Simulation summary

single Bi adatom at an A step (with a square microfacet) of Ru(0001) / RPBE (remark: the same calculation in r2SCAN+rVV10 missed its lab check on barriers) / hopping barrier on the upper terrace 0.128 eV / hopping barrier along the step's foot 0.428 eV / barrier for descending the step by a hop, from its upper edge 0.335 eV / Ehrlich-Schwoebel barrier by a hop (descent saddle less terrace saddle) 0.287 eV
single In adatom at an A step (with a square microfacet) of Rh(111) / RPBE (remark: the same calculation in r2SCAN+rVV10 missed its lab check on barriers) / hopping barrier on the upper terrace 0.057 eV / hopping barrier along the step's foot 0.307 eV / barrier for descending the step by a hop, from its upper edge 0.223 eV / Ehrlich-Schwoebel barrier by a hop (descent saddle less terrace saddle) 0.190 eV / barrier for descending the step by exchange, from its upper edge 0.820 eV / Ehrlich-Schwoebel barrier by exchange (descent saddle less terrace saddle) 0.787 eV
isolated Sb adatom at a close-packed step edge of Ag(100) / r²SCAN+rVV10 (remark: this method missed its lab check on barriers) / hopping barrier on the upper terrace 0.785 eV / hopping barrier along the step's foot 0.376 eV / barrier for descending the step by a hop, from its upper edge 1.185 eV / Ehrlich-Schwoebel barrier by a hop (descent saddle less terrace saddle) 0.390 eV / barrier for descending the step by exchange, from its upper edge 0.546 eV / Ehrlich-Schwoebel barrier by exchange (descent saddle less terrace saddle) -0.249 eV
isolated Ni adatom at a close-packed step edge of Cu(100) / PBEsol (remark: the same calculation in r2SCAN+rVV10 missed its lab check on barriers) / hopping barrier on the upper terrace 0.854 eV / hopping barrier along the step's foot 0.491 eV / barrier for descending the step by a hop, from its upper edge 1.310 eV / Ehrlich-Schwoebel barrier by a hop (descent saddle less terrace saddle) 0.474 eV / barrier for descending the step by exchange, from its upper edge 0.537 eV / Ehrlich-Schwoebel barrier by exchange (descent saddle less terrace saddle) -0.299 eV
single Al adatom at an A step (with a square microfacet) of Ni(111) / r²SCAN+rVV10 (remark: this method missed its lab check on barriers) / hopping barrier on the upper terrace 0.066 eV / hopping barrier along the step's foot 0.391 eV / barrier for descending the step by a hop, from its upper edge 0.462 eV / Ehrlich-Schwoebel barrier by a hop (descent saddle less terrace saddle) 0.488 eV / barrier for descending the step by exchange, from its upper edge 0.427 eV / Ehrlich-Schwoebel barrier by exchange (descent saddle less terrace saddle) 0.453 eV
lone Cr adatom on stepped Al(111) at the B step (triangular microfacet) / r²SCAN+rVV10 (remark: this method missed its lab check on barriers; the adatom is metastable, as it's lower once it enters or rearranges the surface; it may sink or react before it hops) / hopping barrier on the upper terrace 0.036 eV / hopping barrier along the step's foot 0.434 eV / barrier for descending the step by a hop, from its upper edge 0.348 eV / Ehrlich-Schwoebel barrier by a hop (descent saddle less terrace saddle) 0.322 eV / barrier for descending the step by exchange, from its upper edge 0.024 eV / Ehrlich-Schwoebel barrier by exchange (descent saddle less terrace saddle) -0.003 eV
single Mn adatom at an A step (with a square microfacet) of Pt(111) / PBEsol (remark: the same calculation in r2SCAN+rVV10 missed its lab check on barriers) / hopping barrier on the upper terrace 0.162 eV / hopping barrier along the step's foot 0.633 eV / barrier for descending the step by a hop, from its upper edge 0.404 eV / Ehrlich-Schwoebel barrier by a hop (descent saddle less terrace saddle) 0.234 eV / barrier for descending the step by exchange, from its upper edge 0.457 eV / Ehrlich-Schwoebel barrier by exchange (descent saddle less terrace saddle) 0.287 eV
single Nb adatom at an A step (with a square microfacet) of Pd(111) / r²SCAN+rVV10 (remark: this method missed its lab check on barriers; the adatom is metastable, as it's lower once it enters or rearranges the surface; the slab's magnetism may be an artefact) / hopping barrier on the upper terrace 0.081 eV / hopping barrier along the step's foot 0.795 eV / barrier for descending the step by a hop, from its upper edge 1.548 eV / Ehrlich-Schwoebel barrier by a hop (descent saddle less terrace saddle) 1.467 eV / barrier for descending the step by exchange, from its upper edge 0.314 eV / Ehrlich-Schwoebel barrier by exchange (descent saddle less terrace saddle) 0.234 eV